Computed values

Compound	Case	Functional	Remark	¹⁷O NMR quadrupolar coupling parameter C_Q [MHz]
amorphous InGaZnO4 of low density (5.24 g/cm³)	O atom (bonded to 1 In and 3 Zn; to 3 Zn without the defect; 3.25 Å from the defect) at interstitial H (charge -1; as a hydroxyl; nearest metals Zn at 2.4 Å, Ga at 2.6 Å, In at 2.6 Å, In at 2.7 Å and Ga at 2.9 Å)	LAK on r2SCAN geometries	such values missed their lab check; a learned potential made the glass; metals trap two of the electrons, and in HSE06 such forms are almost never as stable as charge +1	1.11